Simulation summary

H8 N2 S2 Si4 [#15], -1% (100) biaxial strain by r²SCAN+rVV10 -> m$_e$* 1.32 mₑ
Ga2 Mg1 O6 Sn1 [#164] by SCAN0 -> computed energy gap 3.13 eV